Calculated properties

When orthorhombic CaGe2O5 (gap: HSE06, wavelength: 589, thickness: 500) is calculated with r2SCAN with independent particles and HSE06's gap, the polarization-dependent absorption edge shift is 0.12 eV, the absorption coefficient at 589 nm is 0.00 per μm, the maximum theoretical power conversion efficiency (PCE) of a solar absorber layer 500 nm thick is 0.0 %, the independent-particle electronic dielectric constant is 3.44 and the Abbe's number is 50.6.